## LuNiO3 (Imma)
r2SCAN+U results
oxygen 2p occupation number per atom: 5.0
occupied O 2p band center relative to the Fermi level: -3.38 eV

## HgS (Pmn2_1)
r2SCAN+rVV10 results
mercury 5d occupation number per atom: 9.9
occupied Hg 5d band center relative to the valence band maximum: -6.36 eV
sulfur 3p occupation number per atom: 5.0
occupied S 3p band center relative to the valence band maximum: -2.38 eV

## GaGeAt (Cmcm)
r2SCAN+rVV10 results
gallium 4s occupation number per atom: 1.2
occupied Ga 4s band center relative to the valence band maximum: -7.07 eV
gallium 4p occupation number per atom: 1.8
occupied Ga 4p band center relative to the valence band maximum: -4.74 eV
germanium 4s occupation number per atom: 1.3
occupied Ge 4s band center relative to the valence band maximum: -9.23 eV

## La2AgAl4Si3 (P-4m2)
r2SCAN results
aluminum 3p occupation number per atom: 2.0
occupied Al 3p band center relative to the Fermi level: -4.27 eV
silicon 3p occupation number per atom: 2.9
occupied Si 3p band center relative to the Fermi level: -3.97 eV

## C13H6Br2ClN2O3Re (P-1)
r2SCAN+rVV10 results
chlorine 3p occupation number per atom: 5.6
occupied Cl 3p band center relative to the valence band maximum: -1.72 eV

## La5Ir2Ag2 (Cmce)
r2SCAN results
silver 4d occupation number per atom: 9.7
occupied Ag 4d band center relative to the Fermi level: -5.18 eV

## CaPd5Au7 (Imm2)
r2SCAN results
palladium 4d occupation number per atom: 9.4
occupied Pd 4d band center relative to the Fermi level: -2.41 eV
gold 5d occupation number per atom: 9.8
occupied Au 5d band center relative to the Fermi level: -3.98 eV

## Ti3Nb2In (P4/mmm)
r2SCAN results
indium 5p occupation number per atom: 2.5
occupied In 5p band center relative to the Fermi level: -2.61 eV